DFT results

Task: estimate the ωB97M(2) with measured sublimation enthalpies result for the reaction MoH2Cp2(g) + 2 NH3(g) → Mo(s) + 4 C2H4(g) + 2 HCN(g) (remark: the same calculation in ωB97M-V missed its lab check).
Answer: reaction enthalpy at 298 K 3.44 eV

Task: estimate the ωB97M-V with measured sublimation enthalpies result for the reaction IrCp(CO)2(g) + 9/4 H2(g) → Ir(s) + 3/4 CpH(g) + 2 CO(g) + 5/4 CH4(g) (remark: this method missed its lab check).
Answer: reaction enthalpy at 298 K -0.67 eV

Task: estimate the CCSD(T) with measured sublimation enthalpies result for the reaction Rh(Me-amd)(CO)2(g) + 3 O2(g) → Rh(s) + 4 CO2(g) + 2 HCN(g) + 7/2 H2(g) (Me-amd: N,N'-dimethylacetamidinate).
Answer: reaction enthalpy at 298 K -11.27 eV

Task: estimate the CCSD(T) with measured sublimation enthalpies result for the reaction Ru(CH3)Cp(CO)2(g) + (CH3)3CNH2(g) → Ru(s) + 9/2 C2H4(g) + HCN(g) + 2 CO(g).
Answer: reaction enthalpy at 298 K 4.83 eV